First-principles data

We ran DFT-PBE on Li2TaOF5 in No. 144 and found that its crystallographic density Dx is 4.988 g cm⁻³, its mean nearest-neighbor separation is 1.927 angstrom, its unit-cell edge length a is 5.042 angstrom, its c-axis lattice parameter is 13.87 angstrom and its mean bond length between the Ta site and its 6 nearest neighbours is 1.962 angstrom.
We ran rev-vdW-DF2 on CdSnTeSe in No. 187 and found that its crystallographic density Dx is 4.962 g cm⁻³, its mean nearest-neighbor separation is 2.789 angstrom, its unit-cell edge length a is 4.948 angstrom, its c-axis lattice parameter is 13.82 angstrom and its mean bond length between the Sn site and its 4 nearest neighbours is 2.918 angstrom.
When GeS in No. 160 is calculated with DFT (LDA), the crystallographic density Dx is 4.604 g cm⁻³, the mean nearest-neighbor separation is 2.542 angstrom, the unit-cell edge length a is 3.735 angstrom, the c-axis lattice parameter is 9.379 angstrom and the mean bond length between the S site and its 3 nearest neighbours is 2.542 angstrom. In the lab, GeS (amorphous) shows a density of 3.31 g/cm³.
When NbN in No. 225 is calculated with DFT-PBE, the crystallographic density Dx is 8.219 g cm⁻³, the mean nearest-neighbor separation is 2.210 angstrom, the unit-cell edge length a is 4.421 angstrom and the min. NN distance for Nb is 2.210 angstrom. As measured, it has a density of 8.47 g/cm³ (δ, cubic, B1 (rock-salt), calculated from X-ray lattice constants) and a = 4.39 Å (δ, cubic).
We ran DFT-PBEsol on NiSi in P63/mmc (started as NiAs type) and found that its crystallographic density Dx is 5.789 g cm⁻³, its mean nearest-neighbor separation is 2.333 angstrom, its unit-cell edge length a is 3.480 angstrom, its c-axis lattice parameter is 4.747 angstrom and its min. NN distance for Ni is 2.333 angstrom. In the lab, NiSi (B31 (MnP type), Pnma) shows a density of 5.86 g/cm³.
When Al3Te4 in No. 227 is calculated with DFT-r2SCAN, the crystallographic density Dx is 4.992 g cm⁻³, the mean nearest-neighbor separation is 2.707 angstrom, the unit-cell edge length a is 11.63 angstrom and the Al-site bond distance averaged over the first neighbor shell is 2.787 angstrom.
When HfZrO4 in Pmma is calculated with DFT-PBEsol, the crystallographic density Dx is 4.465 g cm⁻³, the mean nearest-neighbor separation is 1.984 angstrom, the unit-cell edge length a is 6.455 angstrom, the b-axis lattice constant is 3.987 angstrom, the c-axis lattice parameter is 9.647 angstrom and the mean bond length between the Zr site and its 5 nearest neighbours is 2.036 angstrom.
When B2 AuMg in Pm-3m is calculated with DFT-PBE, the crystallographic density Dx is 10.17 g cm⁻³, the mean nearest-neighbor separation is 2.863 angstrom, the unit-cell edge length a is 3.306 angstrom and the mean bond length between the Mg site and its 8 nearest neighbours is 2.863 angstrom. Measurements on it find a = 3.26 Å (CsCl type).
When Co2Pd in No. 139 is calculated with DFT-PBE, the crystallographic density Dx is 9.936 g cm⁻³, the mean nearest-neighbor separation is 2.495 angstrom, the unit-cell edge length a is 2.649 angstrom, the c-axis lattice parameter is 10.68 angstrom and the mean bond length between the Pd site and its 12 nearest neighbours is 2.664 angstrom.
We ran DFT-PBE on CaCd3Zn2O6 in No. 156 and found that its crystallographic density Dx is 5.347 g cm⁻³, its mean nearest-neighbor separation is 2.116 angstrom, its unit-cell edge length a is 3.552 angstrom, its c-axis lattice parameter is 34.34 angstrom and its mean bond length between the Ca site and its 4 nearest neighbours is 2.214 angstrom.
We ran DFT-PBEsol on ordered In0.5Ga0.25Al0.25As in No. 8 and found that its crystallographic density Dx is 5.136 g cm⁻³, its mean nearest-neighbor separation is 2.497 angstrom, its unit-cell edge length a is 13.76 angstrom, its b-axis lattice constant is 4.148 angstrom, its c-axis lattice parameter is 7.202 angstrom and its angle β between the conventional lattice vectors a and c is 99.93 deg.
When La2NiVO6 in No. 123 is calculated with DFT-PBE, the crystallographic density Dx is 6.833 g cm⁻³, the mean nearest-neighbor separation is 2.074 angstrom, the unit-cell edge length a is 3.846 angstrom, the c-axis lattice parameter is 7.941 angstrom and the mean bond length between the Ni site and its 6 nearest neighbours is 1.956 angstrom.
We ran DFT-PBEsol on NiAl2 in Cmcm and found that its crystallographic density Dx is 4.753 g cm⁻³, its mean nearest-neighbor separation is 2.515 angstrom, its unit-cell edge length a is 3.478 angstrom, its b-axis lattice constant is 11.62 angstrom, its c-axis lattice parameter is 3.896 angstrom and its mean bond length between the Ni site and its 12 nearest neighbours is 2.658 angstrom.
We ran DFT-PBEsol on rock-salt ZnO (under biaxial strain of +1.6% in the (001) plane) and found that its crystallographic density Dx is 6.829 g cm⁻³, its mean nearest-neighbor separation is 2.099 angstrom, its minimum first-shell distance around O is 2.099 angstrom, its d_max from O to its first coordination shell is 2.171 angstrom and its strain component in the direction normal to (001) is -1.790 %. Measurements on unstrained ZnO (rock salt, Fm-3m) find a density of 6.91 g/cm³.
When AuGaCl4 in No. 65 is calculated with PBE+D3(BJ), the crystallographic density Dx is 4.735 g cm⁻³, the mean nearest-neighbor separation is 2.430 angstrom, the unit-cell edge length a is 8.394 angstrom, the b-axis lattice constant is 9.428 angstrom, the c-axis lattice parameter is 3.620 angstrom and the Cl-site bond distance averaged over the first neighbor shell is 2.422 angstrom.
We ran PBE+D3(BJ) on Sn2GeO2 in No. 119 and found that its crystallographic density Dx is 5.778 g cm⁻³, its mean nearest-neighbor separation is 2.187 angstrom, its unit-cell edge length a is 3.718 angstrom, its c-axis lattice parameter is 14.22 angstrom and its mean bond length between the Ge site and its 4 nearest neighbours is 2.710 angstrom.